We ran DFT-LDA on Nb2CN (space group R-3m) and found that its lattice constant a is 3.113 Å and its lattice constant c is 15.24 Å.